Cs2SnHgBr6 (R-3), +3.6% biaxial strain in the (0001) plane
functional: HISS
theoretical minimum direct band gap: 2.088 eV

Ba2ZnIn (P4/mmm)
functional: hybrid DFT (HSE06)
Debye temperature (elastic): 173.5 K

Ta3TiV2N6 (P-6)
functional: PBEsol+DMFT
theoretical band gap E_g: 0.00 eV

HfZr2AlC4 (Pmmm)
functional: hybrid DFT (HSE06)
theoretical band gap E_g: 0.00 eV

Ba2SrTl2AsP3 (Cm)
functional: SevenNet-0 (machine-learned potential)
lowest zone-centre optic mode frequency (negative when imaginary): 36.85 cm⁻¹

Ta2NbIr (Ama2)
functional: AM05
remark: doubtful: it includes the strain energy of another functional's geometry
formation energy from the elements: -0.45 eV atom⁻¹

Zr3Te (Pm-3m)
functional: DFT (PBEsol)
volume: 21.1 Å^3/atom

K2SrCdNiS4 (Cm)
functional: DFT (PBEsol)
magnetic moment per atom: 0.22 μ_B/atom